## NaAgGa2Se4 (space group I-4)
DFT-r2SCAN results
polycrystalline transverse sound velocity: 1.622 km/s
θD^el: 184.4 K

## PdPt3Si8 (space group C2/m)
MACE-MPA-0 (machine-learned potential) results
polycrystalline transverse sound velocity: 2.767 km/s
θD^el: 364.9 K

## Ba3SrPt4Te4 (space group C2/m)
DFT-PBEsol results
polycrystalline transverse sound velocity: 1.753 km/s
θD^el: 193.4 K

## Ni3PtPd8Tl4 (space group I4/mmm)
MACE-MPA-0 (machine-learned potential) results
polycrystalline transverse sound velocity: 1.757 km/s
θD^el: 231.1 K

## SrCa5O6 (space group C2/m)
DFT-PBEsol results
polycrystalline transverse sound velocity: 4.453 km/s
θD^el: 607.6 K

## Mn3Fe9CoNi2 (space group Cm)
MACE-MPA-0 (machine-learned potential) results
polycrystalline transverse sound velocity: 2.540 km/s
θD^el: 376.7 K

## La3YBi2Sb2 (space group Cmmm)
PET-OMat-S (machine-learned potential) results
polycrystalline transverse sound velocity: 1.881 km/s
θD^el: 191.4 K

## TiMo2W3PtAl (space group P1)
DFT-HSE06 results
polycrystalline transverse sound velocity: 2.965 km/s
θD^el: 396.6 K

## Ta2Nb3Mo (space group Amm2)
PET-OMAD-S (machine-learned potential) results
polycrystalline transverse sound velocity: 1.618 km/s
θD^el: 211.8 K

## Lu4PdAuCu2 (space group Pm)
DFT-r2SCAN results
polycrystalline transverse sound velocity: 1.648 km/s
θD^el: 200.7 K

## HfZrNb3MoN6 (space group Amm2)
PET-OMAD-S (machine-learned potential) results
polycrystalline transverse sound velocity: 3.943 km/s
θD^el: 593.6 K

## CsTiSe2 (space group C2/c)
DFT-PBEsol results
polycrystalline transverse sound velocity: 1.317 km/s
θD^el: 135.1 K